At the PBEsol ΔSCF on r2SCAN+rVV10 geometries level, a surface Cu atom (bonded to 9 Cu, and to I of the adsorbate; 0.1 Å above the adsorbate-free surface's top heavy atom) beside intact adsorbed HI on clean Cu(111) (surface coverage 1.14 nm⁻²) (remark: its lab check passed, but had no case like this; at best metastable, as a reacted form is lower) shows a binding energy of the Cu 2p3/2 photoemission line (zero at the Fermi level, calibrated using one measured line) of 932.73 eV and a Cu 2p3/2 core-level shift with respect to the substrate line of -0.08 eV.
At the PBEsol ΔSCF on r2SCAN+rVV10 geometries level, a surface Cu atom (bonded to O, and to Cl of the adsorbate; 0.8 Å below the adsorbate-free surface's top heavy atom; one of 2 alike) beside reacted Si2Cl6 (split into Cl4Si2 (on Cu and O) and 2 × Cl (on Cu)) on pristine Cu2O (111) facet (surface coverage 0.81 nm⁻²) (remark: its lab check passed, but had no case like this; another termination may be more stable; the surface is metastable, as it has a lower form; its calibration, in a metal, may not carry over; other products may be lower; less sure for a transition metal in a compound) shows a Cu 2p3/2 core ionization energy (relative to the vacuum level of the surface with no adsorbate, calibrated using one experimental peak) of 937.50 eV.